Computed values

compound  space group  case  functional  average displacement of first-nearest-neighbor atoms away from the defect site [Å]  max. displacement of host atoms [Å]
Ba8 Pd3 Pt2  C2/m  neutral palladium-on-platinum antisite, 26 atoms/cell  r²SCAN  0.036  0.044